First-principles data

We ran r²SCAN+rVV10 on R3c Li0.909Na0.091NbO3 with a 180° domain wall on (11-20) (the Y wall, one random arrangement of 220 sites) (remark: not checked against measurements) and found that its wall energy is 169 mJ/m² and its mean barrier for the wall to move one step, held flat is 30 mJ/m².
We ran LDA on Ta-doped polar orthorhombic (Pca2_1) HfO2 with Ta on 12.5% of the cation sites and compensating vacancies on 3.12% of the cation sites (stress-free cell, one SQS of composition Hf27Ta4O64, uniform +P to -P reversal, polar ↔ spacer layers) (remark: the same calculation in r2SCAN+rVV10 missed its lab check; real films switch at far lower fields) and found that its intrinsic coercive field from the path's steepest slope (forward) is 15.7 MV/cm and its intrinsic coercive field from the path's steepest slope (backward) is 18.6 MV/cm.
When CF4 adsorbed on fluorinated monoclinic ZrO2(-111), with 18.0 F per nm² (coverage 0.75 per nm², intact) is calculated with r²SCAN+rVV10 (remark: not checked against measurements; the surface is metastable, as it has a lower form), the adsorption energy (negative if bound) is -0.31 eV.
When the gas-phase dissociative electron attachment e⁻ + HfCp2F → HfCpF⁻ + Cp is calculated with r²SCAN-D4//ωB97X-D3(BJ) (remark: not checked against measurements), the thermochemical threshold energy at 0 K is 3.94 eV.
We ran r²SCAN+rVV10//rev-vdW-DF2 on Al(C2H5)Br2(a) → Al(C2H5)Br(a) + Br(a) on the Al-terminated (110) face of Al3Ti (remark: the same calculation in rev-vdW-DF2 missed its lab check; the top lies below the separated reactants or products) and found that its activation barrier from the adsorbed reactant is 0.12 eV and its energy of the transition state relative to the gas-phase reactant is -1.90 eV.
We ran PBEsol ΔSCF on r²SCAN+rVV10 geometries on a surface Mo atom (bonded to 10 Mo, and to O and Mo of the adsorbate; level with the adsorbate-free surface's top heavy atom) beside reacted MoOCl4 (split into ClMoO (on Mo) and 3 × Cl (on Mo)) on bare Mo(110) (coverage 0.89 per nm²) (remark: its lab check passed, but had no case like this; other products may be lower) and found that its core-level Mo 3d5/2 binding energy (from the Fermi level, calibrated to one measured line) is 227.73 eV and its core-level Mo 3d5/2 binding-energy shift (relative to the substrate's own line) is -0.17 eV.
When the aqueous-phase hydrolysis of the Si-C linkage by H3O⁺ in the SiF3-CH3 cluster representing a low-κ organosilicate dielectric (no further explicit waters, etchant at 1 mol/L, direct path with no adduct) is calculated with r²SCAN-D4/SMD//B3LYP-D4 (remark: this method missed its lab check; the change with temperature is unreliable; with so few waters the separated reactants lie too high, so the etchant seems too reactive), the log10 of the Eyring rate per bond in s⁻¹ (80 °C, 1 mol/L of etchant) is -14.1 and the log10 of the Eyring rate per bond in s⁻¹ (160 °C, 1 mol/L of etchant) is -10.2.
We ran ωB97M-V//PBE0-D3(BJ) on gaseous W(OH)5 and found that its ground-state spin multiplicity is 2.
We ran r²SCAN on r²SCAN+rVV10 geometries on an N atom (bonded to N, and to 3 Ru of the surface) of intact adsorbed N2O on bare Ru(0001) (coverage 0.99 per nm²) (remark: at best metastable, as a reacted form is lower) and found that its Bader charge of N (ground state) is -0.60 e, its Bader charge of N (with the core hole, counting its charge) is -0.74 e and its adsorbate's gain of Bader electrons with the core hole (which overstates the charge transfer) is 0.96.
We ran scalar-relativistic LDA on an isolated S⁰–La⁰ atom pair (zero of energy at infinitely separated atoms, lowest electronic state obtained) (remark: not checked against measurements) and found that its interaction energy (1.2 Å apart) is 68.53 eV, its interaction energy (1.3 Å apart) is 43.96 eV, its interaction energy (1.4 Å apart) is 27.13 eV, its interaction energy (1.5 Å apart) is 15.60 eV, its interaction energy (1.6 Å apart) is 7.652 eV and its interaction energy (1.8 Å apart) is -1.454 eV.
When the reaction CCCCC* → CCC* + C2* on Si-terminated CoSi2(111) is calculated with harmonic transition-state theory on optB88-vdW//rev-vdW-DF2 (remark: the same calculation in rev-vdW-DF2 missed its lab check on barriers; the surface itself rearranges), the log10 of the forward rate constant in s⁻¹ (200 °C) is -2.5, the log10 of the forward rate constant in s⁻¹ (300 °C) is 0.3, the log10 of the forward rate constant in s⁻¹ (400 °C) is 2.3 and the log10 of the backward rate constant in s⁻¹ (300 °C, per site at unit coverages) is 7.1.
When a coherently strained Ni film on clean Ti-terminated TiN(111) (2-ML overlayer) is calculated with r²SCAN+rVV10 (remark: the slab's magnetism may be an artefact), the work function is 4.04 eV, the shortest distance from the first layer to substrate Ti is 2.53 Å, the Bader charge per atom of the first layer is -0.64 e, the magnitude of the top layer's Hirshfeld spin moment per atom is 1.04 μB and the top layer's d-band centre relative to the Fermi level is -1.72 eV.